DFT results

| Formula | Case | Theory | Remark | Magnitude of the vacuum-level step across the film [eV] |
|---|---|---|---|---|
| a free-standing (110) film of 7 cation layers cut from tetragonal (P42/nmc) Hf0.5Zr0.5O2 | indexed on a 3.6 × 3.6 × 5.2 Å cell, Hf and Zr in alternate planes, bare | PBEsol on r2SCAN+rVV10 geometries | not checked against measurements; the film left that phase as it relaxed, and what it became depends on the search | 0.05 |